First-principles data

Within EAM (force field), AuCu8 (space group I4/mmm) (remark: without LO-TO splitting) is found to have a highest Γ-point phonon frequency of 244 cm^-1. MnSnS4 (space group P2/m) was studied in DFT (LDA) (remark: without LO-TO splitting), where its highest Γ-point phonon frequency equals 347 cm^-1. FeNi2 (space group I4_1/amd) was studied in MACE-MPA-0 (machine-learned potential) (remark: without LO-TO splitting), where its highest Γ-point phonon frequency equals 255 cm^-1. Within MACE-MPA-0 (machine-learned potential), Mg5In6Ga (space group Immm) (remark: without LO-TO splitting) is found to have a highest Γ-point phonon frequency of 184 cm^-1.